DFT results

1. Si6Ge2CSn3 in Cm, no. 8: r2SCAN (remark: doubtful: the cell and its end members may not have kept one structure) Si2GeSn–Si2CSn mixing energy (Cm endmembers as reference) 123.4 meV/atom